Simulation summary

Task: estimate the MACE-MPA-0 (machine-learned potential) result for Al₄Cu₁₁Ag [No. 115] (at a pressure of 9 GPa).
Answer: average volume per atom 12.1 Å³ per atom

Task: estimate the r²SCAN result for Cu₃Ir [No. 25].
Answer: electronic DOS in a window of about ±0.2 eV centered on the Fermi energy 0.658 states/eV per atom and average Fermi velocity 4.016 10⁵ m/s